## Hf2N11ScTi6 in P-1, No. 2
r2SCAN results
net magnetic moment μ: 0.00 Bohr magnetons per atom

## Ba2HfO4 in I4/mmm
r2SCAN results
net magnetic moment μ: 0.00 Bohr magnetons per atom

## Mg2Sn3O8 in P4332
r2SCAN results
net magnetic moment μ: 0.00 Bohr magnetons per atom

## AsC3Hf2Ta2 in P63/mmc, No. 194
PBEsol results
net magnetic moment μ: 0.00 Bohr magnetons per atom

## C3Ta2W in P63mc, No. 186
PBEsol results
net magnetic moment μ: 0.00 Bohr magnetons per atom

## ORa3Sn in Imma, No. 74
HSE06 results
net magnetic moment μ: 0.00 Bohr magnetons per atom

## AgRbS2TeZr in P21/m, No. 11
r2SCAN results
net magnetic moment μ: 0.00 Bohr magnetons per atom

## AgCu2Se6Y3 in P31m, No. 157
r2SCAN results
net magnetic moment μ: 0.00 Bohr magnetons per atom

## I2O12Zn5 in R-3, No. 148
r2SCAN results
net magnetic moment μ: 0.00 Bohr magnetons per atom

## KMn2O12P3 in R-3, No. 148
r²SCAN+U results
net magnetic moment μ: 0.00 Bohr magnetons per atom

## Ca2HN in Pnma, No. 62
revTPSS results
net magnetic moment μ: 0.00 Bohr magnetons per atom

## Ca5Bi2O2 in Imma
r2SCAN results
net magnetic moment μ: 0.00 Bohr magnetons per atom

## BiCuW2O8 in P2/c
HSEsol results
net magnetic moment μ: 0.00 Bohr magnetons per atom

## CsBa4Si5 in Pmmn
r²SCAN+rVV10 results
remark: the magnetic order is undecided
net magnetic moment μ: 0.03 Bohr magnetons per atom

## Ca2CdMg3P4 in P-3m1, No. 164
r2SCAN results
net magnetic moment μ: 0.00 Bohr magnetons per atom

## Ni6O9V2 in P-31c, No. 163
HSE06 results
net magnetic moment μ: 0.00 Bohr magnetons per atom

## CdS2Zn in P2/m, No. 10
r²SCAN+rVV10 results
net magnetic moment μ: 0.00 Bohr magnetons per atom

## AlNaNi2O6 in P1, No. 1
r²SCAN+U+rVV10 results
net magnetic moment μ: 0.00 Bohr magnetons per atom

## GaO in Pnnm, No. 58
r2SCAN results
net magnetic moment μ: 0.00 Bohr magnetons per atom

## Ta12As9S8 in R3m
r2SCAN results
net magnetic moment μ: 0.00 Bohr magnetons per atom

## Ba8Ti4O15(O2) in P1
r2SCAN results
net magnetic moment μ: 0.00 Bohr magnetons per atom

## BaPdS4Sn in I4/mcm, No. 140
r2SCAN results
net magnetic moment μ: 0.00 Bohr magnetons per atom

## Al4BFGaHNa8O26Si6 in P1, No. 1
r2SCAN results
net magnetic moment μ: 0.00 Bohr magnetons per atom

## RbS8Tm5 in C2/m, No. 12
r²SCAN+rVV10 results
remark: 4f moments left out
net magnetic moment μ: 0.00 Bohr magnetons per atom

## BeS4Zn3 in P-43m, No. 215
r²SCAN+rVV10 results
net magnetic moment μ: 0.00 Bohr magnetons per atom

## B2 CuPd
r2SCAN results
net magnetic moment μ: 0.00 Bohr magnetons per atom

## O4PbRb2Ti in R3m, No. 160
r2SCAN results
net magnetic moment μ: 0.00 Bohr magnetons per atom

## GdN4Zr3 in Pm-3m, No. 221
r2SCAN results
net magnetic moment μ: 0.00 Bohr magnetons per atom

## BiNi5Sn in Cmcm, No. 63
r2SCAN results
remark: the magnetic order is undecided
net magnetic moment μ: 0.17 Bohr magnetons per atom

## Y2Zn16Al in R3m
r2SCAN results
net magnetic moment μ: 0.00 Bohr magnetons per atom

## AlAsMgTe in Pca21, No. 29
r²SCAN+rVV10 results
net magnetic moment μ: 0.00 Bohr magnetons per atom

## N11Si6Y3 in P4bm, No. 100
r2SCAN results
net magnetic moment μ: 0.00 Bohr magnetons per atom